Calculated properties

Within r2SCAN+rVV10, Na6LiSe3Cl [P63mc, no. 186] is found to have a density ρ of 2.69 g/cm3 and a cohesive energy per atom of 3.00 eV atom⁻¹.